Calculations on AcCuF6(11-20) surface (R-3m) (3.6 Å thick film) with vdW-DF2 yield a largest atomic spin magnetic moment of 1.082 μB.
With DFT-r2SCAN, we obtain for the neutral arsenic vacancy in AgGeAsO5 (C2/c) (32 atoms per supercell) a largest atomic spin magnetic moment of 0.511 μB.
Calculations on a copper substitutional on magnesium in monoclinic magnesium tungsten oxide (12.5% Cu-doped) with mTASK yield a largest atomic spin magnetic moment of 0.738 μB.
Calculations on pyrochlore gadolinium hafnate with DFT-r2SCAN yield a largest atomic spin magnetic moment of 6.920 μB.